First-principles data

r2SCAN gives an O atom (bonded to 2 In and 1 Ga; 3.04 Å from the defect) at an O vacancy (charge 0; the missing O was bonded to 3 In and 1 Ga; nearest metals In at 1.6 Å, In at 2.0 Å, Ga at 2.4 Å, In at 2.4 Å and In at 3.7 Å) in amorphous indium-gallium oxide (1:1 In:Ga) (remark: not checked against measurements; a learned potential made the glass; with the core hole its sign may differ) an initial-state O 1s binding-energy shift (relative to its element's mean in the defect-free film) of 0.25 eV and an initial-state O 1s binding-energy shift (relative to the same atom without the defect) of 0.10 eV. PBEsol ΔSCF on r²SCAN geometries predicts that Ca on Ga's site next to Ge on Ga's site in wurtzite GaN (P63mc) (charge 0, atom: Ca with 4 N at 2.22 to 2.25 Å, part of the defect) (remark: such values missed their lab check, which had only other elements) has a core-level Ca 2p binding-energy shift (relative to Ca on Ga's site at charge -1) of 0.50 eV. HSE06 predicts that a missing O atom paired with a C atom occupying an O lattice site in sapphire (aluminum oxide) (net spin 1 μB at charge -1 and 0 μB at charge -2, in a metastable form at charge -2) (remark: such values missed their lab check) has a relaxation energy (charge -1, from the geometry of charge -2) of 1.22 eV, a Huang Rhys factor (charge -1, from the geometry of charge -2) of 22, an effective phonon energy (charge -1, along the -1/-2 configuration coordinate) of 45 meV, a relaxation energy (charge -2, from the geometry of charge -1) of 1.42 eV, a Huang Rhys factor (charge -2, from the geometry of charge -1) of 26 and an effective phonon energy (charge -2, along the -1/-2 configuration coordinate) of 46 meV. r²SCAN on HSE06 geometries predicts that a Zr atom occupying an Al lattice site in w-aluminum nitride (charge 0, spin 1/2, about Cs symmetry, nucleus: Al with 4 N at 1.85 to 1.90 Å, 3.2 Å from the atom with the most spin, mean of 2 alike) (remark: the isotropic part lacks core polarization) has an isotropic ²⁷Al hyperfine coupling a of 20.4 MHz and an axial ²⁷Al hyperfine coupling b (A∥ = a + 2b) of 1.36 MHz.